gaseous Pt(CH3CH2O)F5 by ωB97M-V//ωB97X-D3(BJ) -> 2S + 1 of the lowest-energy spin state 3